First-principles data

Crystal & Symmetry & System & Method & ΔH_f [eV atom⁻¹] \\
\hline
SiP & - & sheet & PET-OMat-S+D3(BJ) (machine-learned potential) & -0.07 \\
Rb2InGaAs2H2 & P3m1 & 3 + 3 superlattice & HSE06 hybrid DFT & -0.41 \\